First-principles data

## BaRuB [P4/nmm]
vdW-DF3-opt2 results
density: 5.42 g/cm³
energy above competing phases: 7 meV/atom
states at Fermi level: 0.78 per eV per atom

## Mn7Fe [Fm-3m]
the RPA on formation and cohesion (on r2SCAN's orbitals) results
remark: from α-Mn
formation energy by the RPA: 0.057 eV per atom

## tetragonal AgHg2AlS4 [I-42m, No. 121]
r2SCAN meta-GGA results
net magnetic moment: 0.00 μB per atom

## fluorite-type AuIn2 (111) surface
r2SCAN meta-GGA results
work function: 4.12 eV

## Sn5Se6 [C2/m], no spin
r2SCAN+rVV10 results
formation energy: -0.40 eV per atom

## tetragonal Hg2CdZnS4 [I-42m, No. 121]
r2SCAN+rVV10 results
net magnetic moment: 0.00 μB per atom

## orthorhombic Sc2TiO5 [Cmc2_1, No. 36]
r2SCAN0 results
calculated least direct gap: 6.21 eV
density: 3.68 g/cm³
energy above competing phases: -4 meV/atom

## tetragonal Ge3Si [P-4m2, No. 115]
r2SCAN meta-GGA results
shear modulus: 60 GPa
Young's modulus: 142 GPa

## rhombohedral Zr2Co17 [R-3m, No. 166]
r2SCAN meta-GGA results
volume: 12.1 Å³ per atom

## beta-NaFeO2-type LiFeO2
derived from the RPA on the spins' coupling (on r2SCAN+U's orbitals) results
lead of the best antiparallel order over parallel spins by the RPA: 263 meV per magnetic atom

## orthorhombic Ca2BiO2(AsO4) [Cmc2_1, No. 36]
r2SCAN meta-GGA results
formation energy: -2.31 eV per atom

## orthorhombic Mn3Ga2Al [Cmmm, No. 65]
r2SCAN meta-GGA results
bulk modulus: 101 GPa

## tetragonal Cs2AgMnCl6 [I4/mmm, No. 139]
HSE06 hybrid DFT results
volume: 29.3 Å³ per atom

## MnCo3Ge2 [P-3m1], (11-20) surface
r2SCAN meta-GGA results
surface energy: 1.66 J/m²

## YTiB4 [Pbam]
r2SCAN meta-GGA results
remark: the magnetic order is undecided
largest atomic moment: 0.20 μB
magnetisation: 0.06 T
size of the spin polarisation at Fermi level: 2 %

## trigonal Co4H [P-3m1, No. 164], double counting: fixed, kelvin: 600
r2SCAN+DMFT at 600 K with a fixed double counting, paramagnetic results
paramagnet's gap by DMFT: 0.0 eV

## rhombohedral MgCN2 [R-3m, No. 166]
a learned potential, at 300 K with vibrations, on a structure that the potential relaxed and DFT didn't results
volume at 300 K with vibrations by a learned potential: 10.93 Å³ per atom

## Ba2B10O17 [P-1]
derived from our DFT code (r2SCAN) and from diffusion Monte Carlo on cohesion (with LDA's fixed nodes) results
cohesive energy per volume by diffusion Monte Carlo: 0.617 eV/Å³

## tetragonal Ru3Si [P4/mmm, No. 123]
derived from VASP (r2SCAN) and from the RPA on formation and cohesion (on r2SCAN's orbitals) results
excess of the RPA's formation energy over the functional's: 0.04 eV per atom

## CaLaAlO4 [I4mm]
HSE06 hybrid DFT results
volume: 12.0 Å³ per atom

## cubic TiV2O4 [Fd-3m, No. 227]
PBE0 results
largest atomic moment: 2.15 μB
magnetisation: 0.00 T
lead of parallel spins over the best other order: -233 meV per magnetic atom

## Ca2LaTaO6 [Pc]
r2SCAN meta-GGA results
bulk modulus: 140 GPa

## rhombohedral In6ReO12 [R-3, No. 148]
r2SCAN meta-GGA results
net magnetic moment: 0.00 μB per atom

## trigonal BaMg2O3 [P-3m1, No. 164]
r2SCAN meta-GGA results
density: 5.09 g/cm³
energy above competing phases: 331 meV/atom
cohesive energy: 4.90 eV/atom

## monoclinic Sr(SCN)2 [C2/c, No. 15]
r2SCAN meta-GGA results
shear modulus: 15 GPa
Young's modulus: 39 GPa

## cubic IrSi2 [Fm-3m, No. 225]
r2SCAN meta-GGA results
formation energy: -0.53 eV per atom

## orthorhombic Ho5Al2Bi2 [Cmce, No. 64]
r2SCAN+rVV10 results
volume: 27.2 Å³ per atom

## SnV2O6 [C2/m]
r2SCAN+U results
density: 5.57 g/cm³
energy above competing phases: 44 meV/atom

## rhombohedral PrUN2 [R-3m, No. 166]
r2SCAN meta-GGA results
formation energy: -1.58 eV per atom

## orthorhombic BiGaO3 [Pcca, No. 54]
r2SCAN meta-GGA results
bulk modulus: 94 GPa

## cubic Ti6PtSb [Pm-3, No. 200]
r2SCAN meta-GGA results
formation energy: -0.56 eV per atom

## PbSnSe2 [R-3m]
r2SCAN meta-GGA results
density: 7.07 g/cm³
energy above competing phases: 27 meV/atom
cohesive energy: 3.31 eV/atom